First-principles data

| Formula | System | Method | Remark | Result |
|---|---|---|---|---|
| bare Mo(110) | MoO2Cl2 adsorbed on a full inhibitor layer of iodoethane (bound by EtI → C2H5* + I*; 2.6 per nm²), less one molecule per cell,, 1.54 nm² cell | transition-state theory on optB88-vdW//r2SCAN+rVV10 | not checked against measurements; its electronic state is in doubt; with estimated vibrations | Arrhenius activation energy of molecular desorption (400 °C) 3.22 eV; log10 of the rate constant of molecular desorption in s⁻¹ (250 °C) -12.9; log10 of the rate constant of molecular desorption in s⁻¹ (400 °C) -5.9; log10 of the rate constant of molecular desorption in s⁻¹ (550 °C) -1.6 |
| hydroxylated monoclinic ZrO2(-111), with 4.5 bridging OH per nm², carrying the product of Mo(C6H6)2 → Mo(C6H6)* + C6H6 | H2 adsorbed, simulation cell cross-section 1.33 nm² | transition-state theory on optB88-vdW//r2SCAN+rVV10 | not checked against measurements; the precursor's own reaction is doubtful | Arrhenius activation energy of molecular desorption (250 °C) 0.03 eV; log10 of the rate constant of molecular desorption in s⁻¹ (150 °C) 12.7; log10 of the rate constant of molecular desorption in s⁻¹ (250 °C) 12.8; log10 of the rate constant of molecular desorption in s⁻¹ (350 °C) 12.9; log10 of the rate constant of molecular desorption in s⁻¹ (450 °C) 12.9 |
| bare (110) face of tungsten | dichlorobis(cyclopentadienyl)hafnium adsorbed on a full inhibitor layer of aniline (bound by aniline → C6H6N* + ½ H2; 2.7 per nm²), less one molecule per cell,, simulation cell cross-section 1.48 nm² | transition-state theory on rev-vdW-DF2//r2SCAN+rVV10 | not checked against measurements; with estimated vibrations | Arrhenius activation energy of molecular desorption (250 °C) 1.27 eV; log10 of the rate constant of molecular desorption in s⁻¹ (150 °C) 3.6; log10 of the rate constant of molecular desorption in s⁻¹ (250 °C) 6.5; log10 of the rate constant of molecular desorption in s⁻¹ (350 °C) 8.5 |
| disordered RuO₂ adlayer on Ru(0001) with surface OH coverage of 3.8 per nm² (model of native RuOx on Ru) | bis(ethylcyclopentadienyl)ruthenium adsorbed on a full inhibitor layer of acetic acid (bound by AcOH + OH* → C2H3O2* + H2O; 3.8 per nm²), less one molecule per cell,, simulation cell cross-section 1.57 nm² | transition-state theory on rev-vdW-DF2//r2SCAN+rVV10 | not checked against measurements; a better pose may have been missed; its electronic state is in doubt; one patch of a glass that a learned potential made; the reference layer relaxed to a lower form; with estimated vibrations | Arrhenius activation energy of molecular desorption (250 °C) 0.66 eV; log10 of the rate constant of molecular desorption in s⁻¹ (150 °C) 10.3; log10 of the rate constant of molecular desorption in s⁻¹ (250 °C) 11.9; log10 of the rate constant of molecular desorption in s⁻¹ (350 °C) 12.9 |
| amorphous SiO2 with 4.1 OH per nm² | RuO4 adsorbed on a full inhibitor layer of (dimethylamino)dimethyl(octyl)silane (bound by SiMe2(nOct)(NMe2) + H* → SiC10H23* + C2H7N; 2.8 per nm²), less one molecule per cell,, 1.45 nm² cell | transition-state theory on r2SCAN+rVV10 | not checked against measurements; a better pose may have been missed; one patch of a glass that a learned potential made; the reference layer relaxed to a lower form; the slab has a lower form; with estimated vibrations | Arrhenius activation energy of molecular desorption (250 °C) 0.34 eV; log10 of the prefactor of molecular desorption in s⁻¹ (250 °C) 15.4; log10 of the rate constant of molecular desorption in s⁻¹ (150 °C) 11.4; log10 of the rate constant of molecular desorption in s⁻¹ (250 °C) 12.2; log10 of the rate constant of molecular desorption in s⁻¹ (350 °C) 12.7 |
| bare (0001) face of ruthenium | dicobalt hexacarbonyl tert-butylacetylene adsorbed on a full inhibitor layer of aniline (bound by aniline → C6H6N* + ½ H2; 1.9 per nm²), less one molecule per cell,, simulation cell cross-section 1.57 nm² | transition-state theory on rev-vdW-DF2//r2SCAN+rVV10 | not checked against measurements; with estimated vibrations | Arrhenius activation energy of molecular desorption (250 °C) 6.75 eV; log10 of the rate constant of molecular desorption in s⁻¹ (150 °C) -57.8; log10 of the rate constant of molecular desorption in s⁻¹ (250 °C) -42.4; log10 of the rate constant of molecular desorption in s⁻¹ (350 °C) -32.0 |
| amorphous WO3 with 4.1 OH per nm² (a model of tungsten's native oxide) | bis(ethylcyclopentadienyl)ruthenium adsorbed on a full inhibitor layer of 3-hexyne (bound by hexyne + H* → C6H11*; 2.7 per nm²), less one molecule per cell,, 1.46 nm² cell | transition-state theory on r2SCAN+rVV10 | not checked against measurements; one patch of a glass that a learned potential made; with estimated vibrations | Arrhenius activation energy of molecular desorption (250 °C) 0.83 eV; log10 of the prefactor of molecular desorption in s⁻¹ (250 °C) 18.2; log10 of the rate constant of molecular desorption in s⁻¹ (150 °C) 8.3; log10 of the rate constant of molecular desorption in s⁻¹ (250 °C) 10.2; log10 of the rate constant of molecular desorption in s⁻¹ (350 °C) 11.5 |
| clean c-TaN(100), distorted | trimethoxy(propyl)silane adsorbed, simulation cell cross-section 1.54 nm² | transition-state theory on rev-vdW-DF2//r2SCAN+rVV10 | not checked against measurements; a structure isn't fully relaxed; its electronic state is in doubt; the ideal slab's distortion is peculiar to this cell | Arrhenius activation energy of molecular desorption (250 °C) 2.72 eV; log10 of the rate constant of molecular desorption in s⁻¹ (150 °C) -10.6; log10 of the rate constant of molecular desorption in s⁻¹ (250 °C) -4.4; log10 of the rate constant of molecular desorption in s⁻¹ (350 °C) -0.2; log10 of the rate constant of molecular desorption in s⁻¹ (450 °C) 2.8 |
| amorphous HfO2 with 6.7 F per nm² | MoCl5 adsorbed on a full inhibitor layer of butanethiol (bound by BuSH + F* → C4H9S* + HF; 4.2 per nm²), less one molecule per cell,, 1.19 nm² cell | transition-state theory on r2SCAN+rVV10 | not checked against measurements; one patch of a glass that a learned potential made; the slab has a lower form; with estimated vibrations | Arrhenius activation energy of molecular desorption (400 °C) 1.00 eV; log10 of the prefactor of molecular desorption in s⁻¹ (400 °C) 18.6; log10 of the rate constant of molecular desorption in s⁻¹ (250 °C) 8.9; log10 of the rate constant of molecular desorption in s⁻¹ (400 °C) 11.1; log10 of the rate constant of molecular desorption in s⁻¹ (550 °C) 12.4 |
| (NH₂ + H)/Si(100)-(2×1) (1 NH₂ and 1 H per dimer, all NH₂ on the same side of the row) | methoxo(methyl)bis(methylcyclopentadienyl)hafnium adsorbed, simulation cell cross-section 1.18 nm² | transition-state theory on r2SCAN+rVV10 | not checked against measurements; crowded by its periodic images | Arrhenius activation energy of molecular desorption (250 °C) 0.72 eV; log10 of the prefactor of molecular desorption in s⁻¹ (250 °C) 19.5; log10 of the rate constant of molecular desorption in s⁻¹ (150 °C) 10.9; log10 of the rate constant of molecular desorption in s⁻¹ (250 °C) 12.6 |
| a-TiO₂ (4.1 OH/nm²) bearing O-MoO₂Br* from O-H* + MoO₂Br₂ → O-MoO₂Br* + HBr | H2 adsorbed, simulation cell cross-section 1.46 nm² | transition-state theory on optB88-vdW//r2SCAN+rVV10 | not checked against measurements; one patch of a glass that a learned potential made; the precursor's own reaction is doubtful | Arrhenius activation energy of molecular desorption (250 °C) 0.03 eV; log10 of the rate constant of molecular desorption in s⁻¹ (150 °C) 12.2; log10 of the rate constant of molecular desorption in s⁻¹ (250 °C) 12.2; log10 of the rate constant of molecular desorption in s⁻¹ (350 °C) 12.3; log10 of the rate constant of molecular desorption in s⁻¹ (450 °C) 12.3 |
| amorphous Ta2O5 with 4.7 OH per nm², carrying the product of Ru(chd)(CO)3 → Ru(chd)(CO)2* + CO | H2 adsorbed, 1.27 nm² cell | transition-state theory on r2SCAN+rVV10 | not checked against measurements; one patch of a glass that a learned potential made; the precursor's own reaction is doubtful; the slab has a lower form | Arrhenius activation energy of molecular desorption (250 °C) 0.01 eV; log10 of the prefactor of molecular desorption in s⁻¹ (250 °C) 12.7; log10 of the rate constant of molecular desorption in s⁻¹ (150 °C) 12.6; log10 of the rate constant of molecular desorption in s⁻¹ (250 °C) 12.6; log10 of the rate constant of molecular desorption in s⁻¹ (350 °C) 12.6; log10 of the rate constant of molecular desorption in s⁻¹ (450 °C) 12.6 |